Calculated properties

PBEsol gives MnCo3 [Pm-3m] a ΘD (elastic) of 630.2 K.